Within r2SCAN+rVV10, monoclinic rubidium niobium sulfide Rb3Nb2S11 (space group P21/c) is found to have an energy above hull of 0.0 meV/atom, a cohesive energy of 4.13 eV/atom and a density of 3.05 g/cm³.